According to HSE06, the (11-20) surface of SrCuGe [P63/mmc] (8.3 Å film) has a calculated band gap of 0.00 eV.

According to GW (G0W0 from PBE), the (001) surface of Gd2S3-type Y2O3 [Pnma] (12.8 Å film) has a calculated lowest direct bandgap of 4.062 eV. Experiment gives bulk Y2O3 (Ia-3) a band gap of 5.6 eV (approximate value).

At the HSE06+D3 level, a two-dimensional crystal of monoclinic ordered PtS0.5Se1.5 [#6] (2 layers) (remark: doubtful) shows an ionisation energy of 5.82 eV.

At the HSE06+D3 level, a two-dimensional crystal of orthorhombic S4SnZr [#26] (1 layer) shows an average nearest-neighbor distance of 2.547 angstrom, an out-of-plane distance between the outermost atoms of 2.911 angstrom, an a-axis lattice constant of 3.644 angstrom and a lattice parameter b of 6.399 angstrom.

According to PBEsol, the point defect Nb_Ti in rhombohedral C5Cr2Ta2Ti [#160] (1 in 4) (remark: not the ground state; doubtful: the cells may differ in a second way, such as a distortion that only some of them made, so their differences needn't come from the stated change) has a N(E) within ~0.4 eV of E_F of 0.491 states/eV per atom, a spin polarization near E_F of 31.54 % and a max. atomic spin moment m_s of 1.417 μB.

According to SG4, the point defect In_Ge (site 6 of 8) in orthorhombic Ge8SiSn5 [#44] (1 in 16) has a N(E) within ~0.4 eV of E_F of 0.138 states/eV per atom.

According to LDA, the point defect V_Hf⁰ in trigonal HfSSe3Ta [#156] (24-atom cell, from the pure elements) (remark: doubtful: it includes the strain energy of another functional's geometry) has a formation energy E_f of 6.75 eV.

According to MACE-MPA-0 (machine-learned potential), a (100) slab of tetragonal B2CNi2Yb [#139] (5.2 Å film) has a specific surface energy of 1.81 J/m^2.

At the vdW-DF-cx level, the point defect Cd_In in cubic Cu2In [#227] (1 in 8) (remark: doubtful) shows a N(E) within ~0.4 eV of E_F of 0.331 states/eV per atom.

At the r2SCAN level, trigonal Ge4Si7Sn [#156] shows an a-axis lattice constant of 3.957 angstrom and a c lattice constant of 19.47 angstrom.

According to vdW-DF2, tetragonal ordered In0.8Ga0.2P0.8As0.2 [#119] has a calculated band gap of 0.30 eV.

At the PBEsol level, a neutral Al-on-V antisite in VCo9Al2 [P4/mmm] (48-atom cell, from the pure elements) (remark: doubtful) shows a formation energy E_f of 0.34 eV.